Simulation summary

With harmonic transition-state theory on optB88-vdW//rev-vdW-DF2, we obtain for the reaction CHCCHCC* → CHCC* + CHC* on Al/Co-terminated CoAl(110) precovered with 6.6 O per nm² (0.91 nm² cell) (remark: the same calculation in rev-vdW-DF2 missed its lab check on clean surfaces' barriers; the layer rearranges into a higher form than its reference, and a lower one may exist; the barrier may be far too high, as the top wasn't joined to the reactant; no saddle, as the path falls straight to the products) a log10 k_fwd (s⁻¹) at 200 °C of 0.4, a log10 k_fwd (s⁻¹) at 300 °C of 2.8, a log10 k_fwd (s⁻¹) at 400 °C of 4.5 and a log10 of the reverse rate constant in s⁻¹ at 300 °C, per site at unit coverages of -1.6.
With harmonic transition-state theory on RPBE//rev-vdW-DF2, we obtain for the elementary step NH3* → NH2* + H* on the Ru(0001) surface precovered by 3.1 Me-amd nm⁻² (1.59 nm² cell, Me-amd: N,N'-dimethylacetamidinate) (remark: the reactant is unbound in this method, so this means little) a log10 k_fwd (s⁻¹) at 200 °C of 3.8, a log10 k_fwd (s⁻¹) at 300 °C of 5.5 and a log10 k_fwd (s⁻¹) at 400 °C of 6.7.
Calculations on IrF6* dissociation to IrF5* + F* on B/Ir(211) with 3.7 B atoms/nm² (surface cell area 1.09 nm²) with harmonic transition-state theory on optB88-vdW//rev-vdW-DF2 (remark: the same calculation in rev-vdW-DF2 missed its lab check on clean surfaces' barriers; may be too fast, as any rise to the separated fragments isn't counted; further bonds break past the saddle) yield a log10 k_fwd (s⁻¹) at 200 °C of 12.6, a log10 k_fwd (s⁻¹) at 300 °C of 12.7, a log10 k_fwd (s⁻¹) at 400 °C of 12.8 and a log10 of the probability of reaction per surface impingement from the gas at 300 °C of 0.0.
With harmonic transition-state theory on optB88-vdW//rev-vdW-DF2, we obtain for the reaction SiIOCH(CH3)2* → CH3CH(CH3)O* + SiI* on Si/Ti-terminated Ti5Si3(0001) (remark: the same calculation in rev-vdW-DF2 missed its lab check on barriers; the program warned about an electronic state; the barrier may be too low, as DFT didn't follow the whole path) a log10 k_fwd (s⁻¹) at 200 °C of 7.5, a log10 k_fwd (s⁻¹) at 300 °C of 8.5, a log10 k_fwd (s⁻¹) at 400 °C of 9.2 and a log10 of the reverse rate constant in s⁻¹ at 300 °C, per site at unit coverages of 2.1.
With harmonic transition-state theory on RPBE//rev-vdW-DF2, we obtain for the carbon-depositing step CC(CF3)O* → CF3CO* + C* on the (100) face of rhodium a log10 k_fwd (s⁻¹) at 200 °C of 4.7, a log10 k_fwd (s⁻¹) at 300 °C of 6.2, a log10 k_fwd (s⁻¹) at 400 °C of 7.2 and a log10 of the reverse rate constant in s⁻¹ at 300 °C, per site at unit coverages of -2.2.
With harmonic transition-state theory on optB88-vdW//rev-vdW-DF2, we obtain for CH3OH(ads) → CH3O(ads) + H(ads) on Al-terminated NiAl(100) (remark: the same calculation in rev-vdW-DF2 missed its lab check on barriers) a log10 k_fwd (s⁻¹) at 200 °C of 12.2, a log10 k_fwd (s⁻¹) at 300 °C of 12.4, a log10 k_fwd (s⁻¹) at 400 °C of 12.5, a log10 of the reverse rate constant in s⁻¹ at 300 °C, per site at unit coverages of -2.6 and a log10 of the probability of reaction per surface impingement from the gas at 300 °C of 0.0.
Calculations on the reaction Ni(CH3C(O)CHC(CH2)O)* → Ni* + CH3C(O)CHC(CH2)O* on Ni/Si-terminated NiSi(010) (axes b < a < c) with harmonic transition-state theory on optB88-vdW//rev-vdW-DF2 (remark: the same calculation in rev-vdW-DF2 missed its lab check on barriers) yield a log10 k_fwd (s⁻¹) at 200 °C of 11.8, a log10 k_fwd (s⁻¹) at 300 °C of 12.1, a log10 k_fwd (s⁻¹) at 400 °C of 12.4 and a log10 of the reverse rate constant in s⁻¹ at 300 °C, per site at unit coverages of 5.2.
With harmonic transition-state theory on optB88-vdW//rev-vdW-DF2, we obtain for CH2CHCH2* + O* → CH2CCH2* + OH* on Pt(111) (remark: the same calculation in rev-vdW-DF2 missed its lab check on barriers) a log10 of the forward reaction rate per site in s⁻¹ at unit coverages and 200 °C of -2.9, a log10 of the forward reaction rate per site in s⁻¹ at unit coverages and 300 °C of 0.0, a log10 of the forward reaction rate per site in s⁻¹ at unit coverages and 400 °C of 2.0 and a log10 of the reverse rate constant in s⁻¹ at 300 °C, per site at unit coverages of 1.8.
Calculations on Al(CH3)2Cl* → Al(CH3)2* + Cl* on the Al-terminated Al3Ti(110) surface with 3.6 N(CH3)2/nm² preadsorbed (surface cell area 1.4 nm²) with harmonic transition-state theory on rev-vdW-DF2 (remark: this method missed its lab check on clean surfaces' barriers; an adsorbed state may be short-lived; the layer rearranges into a higher form than its reference, and a lower one may exist; may be too fast, as any rise to the separated fragments isn't counted) yield a log10 k_fwd (s⁻¹) at 200 °C of 6.3, a log10 k_fwd (s⁻¹) at 300 °C of 7.0 and a log10 k_fwd (s⁻¹) at 400 °C of 7.5.
With harmonic transition-state theory on optB88-vdW//rev-vdW-DF2, we obtain for Ti(CH3)Cl3* + SiCl3* → Ti(CH3)Cl2* + SiCl4* on Si-terminated C49-phase TiSi2(021), indexed in the a < c < b setting (remark: the same calculation in rev-vdW-DF2 missed its lab check on barriers; an adsorbed state has a lower form, perhaps behind a barrier; the path may rise further; only an estimate, as no saddle converged; further bonds break past the saddle) a log10 of the forward reaction rate per site in s⁻¹ at unit coverages and 200 °C of 9.9, a log10 of the forward reaction rate per site in s⁻¹ at unit coverages and 300 °C of 10.2 and a log10 of the forward reaction rate per site in s⁻¹ at unit coverages and 400 °C of 10.5.
With harmonic transition-state theory on r²SCAN+rVV10//rev-vdW-DF2, we obtain for the reaction AlH3(N(CH3)3)* → AlH2(N(CH3)3)* + H* on Al/Sc-terminated Al3Sc(111) precovered with 2.5 (MeCp) per nm² (surface cell area 2.03 nm²) (remark: the same calculation in rev-vdW-DF2 missed its lab check on clean surfaces' barriers; the surface itself rearranges; the layer rearranges into a higher form than its reference, and a lower one may exist; it may split as it lands; may include a further rebuilding of the surface; may be too fast, as any rise to the separated fragments isn't counted) a log10 k_fwd (s⁻¹) at 200 °C of 10.0, a log10 k_fwd (s⁻¹) at 300 °C of 10.4 and a log10 k_fwd (s⁻¹) at 400 °C of 10.6.
Calculations on the reaction AlI* + H* → Al* + HI* on Al/Cu-terminated η2-CuAl(001) (axes b < c < a) with harmonic transition-state theory on rev-vdW-DF2 (remark: this method missed its lab check on barriers; the path's real top is probably higher; probably too high; only an estimate, as no saddle converged) yield a log10 of the forward reaction rate per site in s⁻¹ at unit coverages and 200 °C of -3.4, a log10 of the forward reaction rate per site in s⁻¹ at unit coverages and 300 °C of -0.3, a log10 of the forward reaction rate per site in s⁻¹ at unit coverages and 400 °C of 1.8 and a log10 of the reverse rate constant in s⁻¹ at 300 °C, per site at unit coverages of 13.1.
Calculations on the loss of one H atom from adsorbed CH2CCHCO to the Al/Ru-terminated RuAl(110) surface, leaving CHCCHCO* and H* with harmonic transition-state theory on optB88-vdW//rev-vdW-DF2 (remark: the same calculation in rev-vdW-DF2 missed its lab check on barriers) yield a log10 k_fwd (s⁻¹) at 200 °C of 12.5, a log10 k_fwd (s⁻¹) at 300 °C of 12.7, a log10 k_fwd (s⁻¹) at 400 °C of 12.7 and a log10 of the reverse rate constant in s⁻¹ at 300 °C, per site at unit coverages of 6.8.
With harmonic transition-state theory on r²SCAN+rVV10//rev-vdW-DF2, we obtain for the reaction Al(CH3CH(CH2)CH3)(N(CH3)2)* → Al(CH3CH(CH2)CH3)* + N(CH3)2* on Al-terminated D023-ZrAl3(110) (remark: the same calculation in rev-vdW-DF2 missed its lab check on barriers) a log10 k_fwd (s⁻¹) at 200 °C of 5.3, a log10 k_fwd (s⁻¹) at 300 °C of 6.8, a log10 k_fwd (s⁻¹) at 400 °C of 7.8 and a log10 of the reverse rate constant in s⁻¹ at 300 °C, per site at unit coverages of 6.0.
Calculations on the reaction Cu(dmap)2* → Cu(dmap)* + dmap* on Al-terminated θ-CuAl2(001) precovered with 2.7 C2H5 per nm² (1.83 nm² cell, dmap: 1-dimethylamino-2-propoxide) with harmonic transition-state theory on r²SCAN+rVV10//rev-vdW-DF2 (remark: the same calculation in rev-vdW-DF2 missed its lab check on clean surfaces' barriers; the surface itself rearranges; an adsorbed state may be short-lived; the saddle has no imaginary mode on a rigid slab; may be too fast, as any rise to the separated fragments isn't counted) yield a log10 k_fwd (s⁻¹) at 200 °C of 11.9, a log10 k_fwd (s⁻¹) at 300 °C of 12.0 and a log10 k_fwd (s⁻¹) at 400 °C of 12.1.
With harmonic transition-state theory on RPBE//rev-vdW-DF2, we obtain for CH2CHCH2O* + O* → CH2CHCHO* + OH* on Ni(111) a log10 of the forward reaction rate per site in s⁻¹ at unit coverages and 200 °C of 1.6, a log10 of the forward reaction rate per site in s⁻¹ at unit coverages and 300 °C of 3.6, a log10 of the forward reaction rate per site in s⁻¹ at unit coverages and 400 °C of 5.1 and a log10 of the reverse rate constant in s⁻¹ at 300 °C, per site at unit coverages of 1.2.
Calculations on C2H5(ads) → C2H4(ads) + H(ads) on Si-terminated Mo5Si3(110) with harmonic transition-state theory on r²SCAN+rVV10//rev-vdW-DF2 (remark: the same calculation in rev-vdW-DF2 missed its lab check on barriers) yield a log10 k_fwd (s⁻¹) at 200 °C of 1.0, a log10 k_fwd (s⁻¹) at 300 °C of 3.0, a log10 k_fwd (s⁻¹) at 400 °C of 4.4 and a log10 of the reverse rate constant in s⁻¹ at 300 °C, per site at unit coverages of -1.1.
Calculations on WOF4* dissociation to WOF3* + F* over F-precovered (14.5 nm⁻²), Si-terminated tetragonal WSi2(112) (surface cell area 1.24 nm²) with harmonic transition-state theory on rev-vdW-DF2 (remark: this method missed its lab check on clean surfaces' barriers; the surface itself rearranges; the layer has a lower arrangement that the search missed; the layer rearranges into a higher form than its reference, and a lower one may exist; may include a further rebuilding of the surface; may be too fast, as any rise to the separated fragments isn't counted) yield a log10 k_fwd (s⁻¹) at 200 °C of -8.9, a log10 k_fwd (s⁻¹) at 300 °C of -5.3 and a log10 k_fwd (s⁻¹) at 400 °C of -2.7.
With harmonic transition-state theory on optB88-vdW//rev-vdW-DF2, we obtain for the reaction Co(iPr-amd)2* → Co(iPr-amd)* + iPr-amd* on Co/Si-terminated CoSi(100) precovered with 10.2 H per nm² (1.56 nm² cell, iPr-amd: N,N'-diisopropylacetamidinate) (remark: the same calculation in rev-vdW-DF2 missed its lab check on clean surfaces' barriers; close to its periodic image, so may depend on the cell's size; only an estimate, as no saddle converged; may be too fast, as any rise to the separated fragments isn't counted) a log10 k_fwd (s⁻¹) at 200 °C of 13.0, a log10 k_fwd (s⁻¹) at 300 °C of 13.1 and a log10 k_fwd (s⁻¹) at 400 °C of 13.1.
With harmonic transition-state theory on r²SCAN+rVV10//rev-vdW-DF2, we obtain for the loss of one H atom from adsorbed CH3CH(CH3)N to the Co/Si-terminated CoSi2(110) surface, leaving CH3CH(CH2)N* and H* (remark: the same calculation in rev-vdW-DF2 missed its lab check on barriers) a log10 k_fwd (s⁻¹) at 200 °C of 1.1, a log10 k_fwd (s⁻¹) at 300 °C of 3.1, a log10 k_fwd (s⁻¹) at 400 °C of 4.5 and a log10 of the reverse rate constant in s⁻¹ at 300 °C, per site at unit coverages of 4.6.
Calculations on the reaction TaH(NH2)Cp2* → TaHCp2(NH)* + H* on N-terminated ε-TaN(10-11) with harmonic transition-state theory on optB88-vdW//rev-vdW-DF2 (remark: the same calculation in rev-vdW-DF2 missed its lab check on barriers; an adsorbate's ring lies on the surface, and has nearly left its metal) yield a log10 k_fwd (s⁻¹) at 200 °C of 8.5, a log10 k_fwd (s⁻¹) at 300 °C of 9.3 and a log10 k_fwd (s⁻¹) at 400 °C of 9.9.
With harmonic transition-state theory on optB88-vdW//rev-vdW-DF2, we obtain for the reaction Ti(N(CH3)2)2(NH3)(Cp)* → Ti(N(CH3)2)(NH3)(Cp)* + N(CH3)2* on N/Ti-terminated TiN(100) (remark: the same calculation in rev-vdW-DF2 missed its lab check on barriers; the barrier may be too low, as DFT didn't follow the whole path) a log10 k_fwd (s⁻¹) at 200 °C of 6.1, a log10 k_fwd (s⁻¹) at 300 °C of 7.1, a log10 k_fwd (s⁻¹) at 400 °C of 7.9 and a log10 of the reverse rate constant in s⁻¹ at 300 °C, per site at unit coverages of 4.5.
With harmonic transition-state theory on RPBE//rev-vdW-DF2, we obtain for the reaction Hf(N(CH3)2)(NH3)(Cp)* → Hf(N(CH3)2)(NH2)(Cp)* + H* on Hf/N-terminated HfN(100) (remark: the barrier may be too low, as DFT didn't follow the whole path) a log10 k_fwd (s⁻¹) at 200 °C of 9.2, a log10 k_fwd (s⁻¹) at 300 °C of 9.9, a log10 k_fwd (s⁻¹) at 400 °C of 10.4 and a log10 of the reverse rate constant in s⁻¹ at 300 °C, per site at unit coverages of -8.7.
Calculations on MoOCl4* dissociation to MoOCl3* + Cl* on Al/Mo(110) with 14.3 Al atoms/nm² (surface cell area 1.12 nm²) with harmonic transition-state theory on optB88-vdW//rev-vdW-DF2 (remark: the same calculation in rev-vdW-DF2 missed its lab check on clean surfaces' barriers; it may split as it lands; may be too fast, as any rise to the separated fragments isn't counted) yield a log10 k_fwd (s⁻¹) at 200 °C of 10.0, a log10 k_fwd (s⁻¹) at 300 °C of 10.4 and a log10 k_fwd (s⁻¹) at 400 °C of 10.7.
With harmonic transition-state theory on rev-vdW-DF2, we obtain for the reaction ZrF4* → ZrF3* + F* on Si-terminated ZrSi2(021) (axes c < a < b) (remark: this method missed its lab check on barriers; an earlier saddle may be higher; only an estimate, as no saddle converged) a log10 k_fwd (s⁻¹) at 200 °C of 8.8, a log10 k_fwd (s⁻¹) at 300 °C of 9.7, a log10 k_fwd (s⁻¹) at 400 °C of 10.3, a log10 of the reverse rate constant in s⁻¹ at 300 °C, per site at unit coverages of 7.7 and a log10 of the probability of reaction per surface impingement from the gas at 300 °C of 0.0.
Calculations on the reaction SiHCl3* → SiHCl2* + Cl* on Si-terminated tetragonal MoSi2(112) precovered with 4.0 N(CH3)2 per nm² (1.24 nm² cell) with harmonic transition-state theory on rev-vdW-DF2 (remark: this method missed its lab check on clean surfaces' barriers; the barrier may be too low, as DFT didn't follow the whole path) yield a log10 k_fwd (s⁻¹) at 200 °C of 2.3, a log10 k_fwd (s⁻¹) at 300 °C of 4.3, a log10 k_fwd (s⁻¹) at 400 °C of 5.6, a log10 of the reverse rate constant in s⁻¹ at 300 °C, per site at unit coverages of 1.8 and a log10 γ (reaction probability per gas-phase collision with the surface, no blocking by the layer, 300 °C) of -9.4.
With harmonic transition-state theory on rev-vdW-DF2, we obtain for Mo(NH3)(CO)5* dissociation to Mo(NH2)(CO)5* and H* on the Mo/N termination of β-Mo2N(001) (remark: this method missed its lab check on barriers; only an estimate, as no saddle converged) a log10 k_fwd (s⁻¹) at 200 °C of -9.4, a log10 k_fwd (s⁻¹) at 300 °C of -5.4, a log10 k_fwd (s⁻¹) at 400 °C of -2.7 and a log10 of the reverse rate constant in s⁻¹ at 300 °C, per site at unit coverages of -4.4.
Calculations on the reaction SiH3Cl* → SiH2Cl* + H* on Si-terminated IrSi(011) (axes b < a < c) precovered with 4.4 PF3 per nm² (surface cell area 1.57 nm²) with harmonic transition-state theory on RPBE//rev-vdW-DF2 (remark: the reactant is unbound in this method, so this means little) yield a log10 k_fwd (s⁻¹) at 200 °C of 3.4, a log10 k_fwd (s⁻¹) at 300 °C of 4.6 and a log10 k_fwd (s⁻¹) at 400 °C of 5.5.